Q: What does r2SCAN+rVV10 give for a surface Al atom (bonded to 9 Al, and to O of the adsorbate; 0.1 Å above the adsorbate-free surface's top heavy atom; one of 2 alike) beside reacted CO2 (split into O (on Al) and CO (on Al)) on adsorbate-free Al (111) facet (coverage 0.91 per nm²) (remark: other products may be lower)?
A: The minimum Al–Al bond length is 2.76 Å, the longest Al-Al bond distance is 2.95 Å and the Al(surface)-O(adsorbate) bond distance is 1.83 Å.